Q: What does optB86b-vdW give for a neutral molybdenum-on-tellurium antisite (Mo_Te) in ordered MoS1.5Te0.5 in C2/m, No. 12 (periodic cell with 24 atoms)?
A: The calculated energy gap between occupied and unoccupied states is 0.000 eV.

Q: What does HSE06 give for the neutral hydrogen interstitial (H_i) in MgCdZn8Te10 in P1, No. 1 (periodic cell with 40 atoms)?
A: The calculated energy gap between occupied and unoccupied states is 0.000 eV.

Q: What does MS0 give for a bismuth-on-mercury substitution (Bi_Hg) in orthorhombic HgO (dopant: Bi, 25%)?
A: The calculated energy gap between occupied and unoccupied states is 0.000 eV.

Task: estimate the WC result for In7P4As3 in Cm.
Answer: calculated energy gap between occupied and unoccupied states 0.016 eV

Q: What does LAK give for a magnesium-on-lithium substitution (Mg_Li) in LiO in P42/mnm, No. 136 (1 of 16 replaced)?
A: The calculated energy gap between occupied and unoccupied states is 1.272 eV.

Task: estimate the DD-r2SCANH result for a neutral Na vacancy (site 1 of 2) in Na2TlBiI6 in R3 (30-atom cell).
Answer: calculated energy gap between occupied and unoccupied states 0.000 eV

Task: estimate the HSE06 result for H4FeO2Br2 in C2/m.
Answer: calculated energy gap between occupied and unoccupied states 3.404 eV and maximum spin magnetic moment on a single atom 3.567 μ_B

Q: What does PBEsol+D3(BJ) give for HgZn3STe3 in Amm2, No. 38?
A: The calculated energy gap between occupied and unoccupied states is 0.072 eV.

Q: What does mBEEF give for the neutral aluminum vacancy (V_Al) (next to 4 P) in Al4NP3 in Amm2, No. 38 (periodic cell with 32 atoms)?
A: The calculated energy gap between occupied and unoccupied states is 0.000 eV.

Q: What does HSE06 give for a tellurium-on-bromine substitution (Te_Br) in a sheet of ScBr3 (1 of 24 replaced)?
A: The calculated energy gap between occupied and unoccupied states is 1.841 eV, the net spin magnetisation per cell is 1 μ_B and the maximum spin magnetic moment on a single atom is 0.606 μ_B.

Q: What does DD-r2SCANH give for a tantalum-on-magnesium substitution (Ta_Mg) in wurtzite-stannite MgCu2SiS4 (1 of 4 replaced)?
A: The calculated energy gap between occupied and unoccupied states is 1.400 eV, the net spin magnetisation per cell is 1 μ_B and the maximum spin magnetic moment on a single atom is 0.585 μ_B.

Q: What does HISS give for SrV2P4O14 in P-1, No. 2?
A: The calculated energy gap between occupied and unoccupied states is 4.613 eV and the maximum spin magnetic moment on a single atom is 1.658 μ_B.

Task: estimate the PBEsol+D3(BJ) result for the neutral tellurium vacancy (V_Te) (4-fold site) in sylvanite (AuAgTe4) (periodic cell with 24 atoms).
Answer: calculated energy gap between occupied and unoccupied states 0.000 eV

Task: estimate the HSE06 result for a tin-on-antimony substitution (Sn_Sb) in Rb3SbF6 in R3, No. 146 (1 of 4 replaced).
Answer: calculated energy gap between occupied and unoccupied states 1.522 eV, net spin magnetisation per cell 1 μ_B and maximum spin magnetic moment on a single atom 0.445 μ_B

Task: estimate the HISS result for NaCuZr2F11 in P-1, No. 2.
Answer: calculated energy gap between occupied and unoccupied states 6.551 eV and maximum spin magnetic moment on a single atom 0.875 μ_B

Q: What does HSEsol give for an iridium-on-titanium substitution (Ir_Ti) in LN-type ZnTiO3 (1 of 8 replaced)?
A: The calculated energy gap between occupied and unoccupied states is 1.539 eV and the net spin magnetisation per cell is 1 μ_B.

Q: What does HSE06 give for a fluorine-on-oxygen substitution (F_O) (4-fold site) in KVS2O8 in R-3, No. 148 (1 of 32 replaced)?
A: The calculated energy gap between occupied and unoccupied states is 0.120 eV, the net spin magnetisation per cell is 9 μ_B and the maximum spin magnetic moment on a single atom is 1.938 μ_B.

Task: estimate the DD-RSH-CAM result for an iridium-on-aluminum substitution (Ir_Al) in chalcopyrite AgAlS2 (1 of 8 replaced).
Answer: calculated energy gap between occupied and unoccupied states 0.000 eV, net spin magnetisation per cell 2 μ_B and maximum spin magnetic moment on a single atom 1.205 μ_B

Q: What does HSE06 give for a gallium-on-tin substitution (Ga_Sn) in Cu2ZnSnS4 in Pmn21, No. 31 (1 of 4 replaced)?
A: The calculated energy gap between occupied and unoccupied states is 0.000 eV.

Q: What does HSE06 give for LaBiO4 in P21/c, No. 14?
A: The calculated energy gap between occupied and unoccupied states is 2.400 eV.

Q: What does HSE06 give for a ruthenium-on-tin substitution (Ru_Sn) in CaSnO3 in R-3, No. 148 (1 of 8 replaced)?
A: The calculated energy gap between occupied and unoccupied states is 2.332 eV, the net spin magnetisation per cell is 2 μ_B and the maximum spin magnetic moment on a single atom is 1.382 μ_B.

Q: What does PBEsol give for an yttrium-on-tin substitution (Y_Sn) in ZnSnSb2 in I-42d, No. 122 (dopant: Y, 25%)?
A: The calculated energy gap between occupied and unoccupied states is 0.000 eV.

Q: What does AK13 give for the neutral zinc vacancy (V_Zn) in Sr2MnZnO2S2 in Cm, No. 8 (periodic cell with 32 atoms)?
A: The calculated energy gap between occupied and unoccupied states is 0.154 eV.

Task: estimate the v2-sregTM result for a neutral antimony-on-gallium antisite (Sb_Ga) (site 3 of 6) in Ga6PAs4Sb in Pmm2, No. 25 (periodic cell with 24 atoms).
Answer: calculated energy gap between occupied and unoccupied states 0.000 eV